First-principles data

[DFT-r2SCAN] Ca2SiSe5 [Cm, #8]: transverse acoustic velocity vT in polycrystalline form = 1.668 km/s, Debye temperature (elastic) = 187.0 K
[BEEF-vdW] Ca2ZnO3 [Immm]: transverse acoustic velocity vT in polycrystalline form = 3.412 km/s, Debye temperature (elastic) = 475.6 K